Ba2Al2GeO3 in No. 155
functional: DFT-r2SCAN
shear modulus: 41 GPa
Young's modulus: 101 GPa

Ba3SnO in No. 74
functional: r2SCAN+rVV10
shear modulus: 27 GPa
Young's modulus: 66 GPa

ordered Cs0.5Rb0.5SnP in No. 11
functional: DFT-HSE06
calculated band gap: 0.72 eV

IrSb2 in No. 205
functional: r2SCAN+rVV10
volume: 22.1 Å³ per atom

NaBaHfSbO6 in P4/nmm
functional: DFT-HSE06
calculated least direct gap: 5.38 eV
density: 6.94 g/cm³
energy above competing phases: 19 meV/atom

HfCoPt6 in No. 225
functional: DFT-r2SCAN
remark: the magnetic order is undecided
largest atomic moment: 2.48 μB
magnetisation: 0.00 T
size of the spin polarisation at Fermi level: 0.00 %
lead of parallel spins over the best other order: -3 meV per magnetic atom

TiO2(B) in No. 12
functional: r2SCAN+rVV10
bulk modulus: 203 GPa
observed: TiO2 (rutile, P42/mnm): bulk modulus = 209 GPa (ultrasonic)

MoCuSi in No. 129
functional: DFT-r2SCAN
volume: 13.1 Å³ per atom

Sc2WAl3 in Cmcm
functional: DFT-r2SCAN
volume: 18.0 Å³ per atom

Ag2HgSnTe2Se2 (100) surface in No. 5
functional: r2SCAN+rVV10
remark: may be polar
surface energy: 0.67 J/m²

ordered Ta0.5Nb0.5S3 in No. 2
functional: r2SCAN+rVV10
density: 5.06 g/cm³
energy above competing phases: 45 meV/atom
cohesive energy: 5.12 eV/atom

CuAl2O4 in Imma
functional: r2SCAN+U
calculated band gap: 1.93 eV

Yb6Cu22Zn in No. 225
functional: DFT-r2SCAN
density: 9.53 g/cm³
cohesive energy: 3.59 eV/atom
states at Fermi level: 0.552 per eV per atom

CsNaLiBi in No. 164
functional: r2SCAN+rVV10
volume: 35.0 Å³ per atom

LiNiCuSn in No. 216
functional: DFT-HSE06
calculated band gap: 0.00 eV

YbAgInGa in No. 62, nonmagnetic calculation
functional: DFT-r2SCAN
formation energy: -0.45 eV per atom

As2Se3 in No. 33
functional: r2SCAN+D4
exfoliation energy: 15.8 meV/Å²
exfoliation energy without the dispersion term: 5.9 meV/Å²

FeNi4Pt4Au2 in No. 166
functional: DFT-r2SCAN
remark: the magnetic order is undecided
magnetic moment: 0.69 μB per atom

K2Nb2MoO6 in Amm2
functional: DFT-HSE06
calculated least direct gap: 1.90 eV

ordered InAs0.25P0.75 in No. 31
functional: r2SCAN+rVV10
shear modulus: 32 GPa
Young's modulus: 83 GPa

Li6WN4 in P42/nmc, (112) surface
functional: DFT-r2SCAN
surface energy: 1.11 J/m²

Cs2Zn3Se4 in Ibam
functional: DFT-HSE06
calculated least direct gap: 3.38 eV
calculated band gap with spin-orbit coupling: 3.24 eV

MgCoMnGeO6 in No. 146
functional: DFT-HSE06
largest atomic moment: 2.58 μB
magnetisation: 0.00 T
lead of parallel spins over the best other order: -30 meV per magnetic atom

BiScO4 in No. 13
functional: DFT-HSE06
calculated least direct gap: 2.71 eV
calculated band gap with spin-orbit coupling: 2.76 eV